Calculated properties

Crystal, Symmetry, System, Functional, Remark, Result
Cr2Ag2SbS6, "C2/m, No. 12", "(010) slab, slab thickness = 16.1 Å", HISS, -, calculated band gap 0.83 eV
NiCu, P63/mmc, "(10-10) surface, 8.6 Å film", r2SCAN, doubtful, work function 4.84 eV
Sb2Se2Te, R-3m, "Al substituting for Sb, 1 in 26", MS-B86bl, doubtful: it includes the strain energy of another functional's geometry, substitution energy -1.09 eV
Sc4Al3N7, "Cm, No. 8", "carbon on the nitrogen site (site 4 of 7), on 1 of 21 sublattice sites", r2SCAN, -, substitution energy 4.31 eV